Computed values

Cd2Al3GaS8 (C2), +3% (010) biaxial strain | DFT-r2SCAN (remark: doubtful) | directional harmonic mean hole mass ⟨1/m_h*⟩⁻¹ 0.984 m0
Ga3AlP4 (Amm2) | DFT-PBE | directional harmonic mean hole mass ⟨1/m_h*⟩⁻¹ 0.231 m0
L12-ordered Au3Cu, +1% (001) biaxial strain | PET-OMat-S (machine-learned potential) | strain energy 0.606 meV atom⁻¹ | average in-plane normal stress (+ tensile, − compressive) 0.591 GPa
Ge4S2SeTe (Pm), ordered Pm structure with 44% unlike-atom pairs | rev-vdW-DF2 | mean atomic volume 23.6 Å³ per atom
Ag3CuAu2Sn2 (Pm) | PET-OMat-S (machine-learned potential) | formation enthalpy -0.04 eV/atom
Co6ZnGeC2 (P4/mmm), -1.6% biaxial strain in the (001) plane | PET-OMAD-S (machine-learned potential) | strain energy 7.913 meV atom⁻¹ | average in-plane normal stress (+ tensile, − compressive) -8.029 GPa
protactinium tetrachloride (I41/amd), using the PaBr4 cell parameters | DFT-PBEsol | mean NN distance 2.719 Å | average distance from the Cl site to its first coordination shell 2.719 Å
Zr2NbV2Re (C2/m), +1.5% (010) biaxial strain | optB86b-vdW | density of states within about 0.2 eV of the Fermi energy 1.135 states/eV per atom
Li3Co2VO6 (C2/m), -3% uniaxial strain along [010] | SevenNet-l3i5 (machine-learned potential) | strain energy 3.686 meV atom⁻¹ | uniaxial stress (tension positive) -4.655 GPa
Ba3HfTi2O9 (Pmm2), -1.6% [010] uniaxial strain | DFT-r2SCAN | mean atomic volume 13.4 Å³ per atom
Cs3BrI2 (P4/mmm), +1.5% (001) biaxial strain | DFT-PBEsol | out-of-plane strain normal to (001) -0.733 %
CaY (Pm-3m), -3% [110] uniaxial strain | DFT-PBE | mean atomic volume 35.5 Å³ per atom
YTaN2F2 (P-4m2) | GW (G0W0 from PBE) | calculated E_gap 3.16 eV
IrPt (R-3m), +1.5% (10-10) biaxial strain | MACE-MPA-0 (machine-learned potential) | min. optical phonon freq. at Γ (imag. as negative) 79.29 cm-1
Hf4ZrTa5Si6 (P3), +3.6% biaxial strain in the (0001) plane | PET-OMat-S (machine-learned potential) | mean atomic volume 18.3 Å³ per atom
TaV4N5 (P-6m2) | PET-OMat-S (machine-learned potential) | formation enthalpy -1.19 eV/atom
CdMg3S2Se2 (Cmm2) | RPBE | formation enthalpy -1.13 eV/atom
Al2NP (P-3m1) | PET-OMat-S (machine-learned potential) (remark: without LO-TO splitting) | highest-frequency Γ mode without LO–TO splitting 451 cm-1
FeB-type hafnium monosilicide, under +4.5% shear between [001] and [010] | DFT-PBEsol | density of states within about 0.2 eV of the Fermi energy 0.221 states/eV per atom | strain energy 9.036 meV atom⁻¹ | stress in shear 3.859 GPa
TaNb2C3 (P-6m2), +2.4% biaxial strain in the (0001) plane | DFT-PBE | calculated E_gap 0.00 eV
ScNi6C2Te2 (Pm), -1.2% (100) biaxial strain | DFT-PBE | density of states within about 0.4 eV of the Fermi energy 0.563 states/eV per atom
RuPtCu2Al8 (C222), -2.25% (001) biaxial strain | DFT-PBE | density of states within about 0.4 eV of the Fermi energy 0.408 states/eV per atom
SiC (P63/mmc) | DFT-PBE | density of states within about 0.2 eV of the Fermi energy 0.115 states/eV per atom | energy relative to the P3m1 phase 327.4 meV atom⁻¹
wurtzite cadmium selenide (P63mc) | DFT-PBEsol | ρ 5.624 g/cc | mean NN distance 2.636 Å | cell length a 4.308 Å | unit cell dimension c 7.031 Å | mean bond length between the Se site and its 4 nearest neighbours 2.638 Å; vs observed: density 5.66 g/cm³ (cadmoselite, wurtzite type, X-ray density), a = 6.05 Å